We ran rMS-RPBEl on a neutral Pt-on-Ca antisite in CaPt2Ga2 (space group P4/nmm) (30-atom cell, from the pure elements) (remark: doubtful: it includes the strain energy of another functional's geometry) and found that its formation energy is 3.0 eV.
When Cs2Pt3Se4 (space group Fmmm) is calculated with DFT-r2SCAN, the lattice constant a is 6.678 Å, the lattice constant b is 11.43 Å and the lattice constant c is 14.11 Å.
We ran rVV10 on CaO4Cl2 (space group Ccce, orthorhombic) and found that its hole mass (harmonic mean over directions) is 3.269 m_e.
We ran DFT (LDA) on Ti2Ni3Cu(11-20) surface (space group P-3m1, trigonal) (film thickness 8.3 Å) and found that its work function is 4.4 eV.
We ran r²SCAN+SOC on Al substituting for Sn (site 2 of 2) in ordered Sn0.25Si0.75 (space group P3m1, trigonal) (substituted fraction x = 1/8) and found that its substitution energy is -0.2 eV.
When WFePt2 (space group I4/mmm, tetragonal) is calculated with vdW-DF-C09, the density of states within about 0.2 eV of the Fermi level is 0.843 states/eV per atom, the mean Fermi velocity is 3.230 10⁵ m/s, the spin polarisation near the Fermi level is -26.74 % and the largest spin moment on one atom is 2.131 μB.
We ran evGW@r²SCAN on the neutral Te self-interstitial in Cd6SSe2Te3 (space group Pmm2, orthorhombic) (24-atom supercell) and found that its calculated widest gap near the Fermi level is 1.286 eV and its calculated gap between filled and empty levels is 1.286 eV.
When a neutral Au interstitial in Au5Ag7 (space group Pmm2) (36-atom cell, Ag-rich) is calculated with DFT-HSE06 (remark: doubtful: it includes the strain energy of another functional's geometry), the formation energy is 3.8 eV.